A (11-20) surface slab of Rh2 Sr1 Zn1 (approximately 11 Å thick, indexed in the unit cell of the ordered structure) was studied in LDA, where its work function φ equals 3.48 eV.
the Ni1 S1 Se1 (001) surface (P2_13) (film thickness 11.3 Å) was studied in r²SCAN, where its work function φ equals 4.95 eV.
the Pd3 Pt2 Y1 (0001) surface (R-3m) (film thickness 21.1 Å) was studied in r2SCAN+SOC, where its work function φ equals 4.17 eV.
Within r²SCAN, the Ag1 In2 Ni2 (11-20) surface (P-3m1) (film thickness 8.6 Å) is found to have a work function φ of 4.49 eV.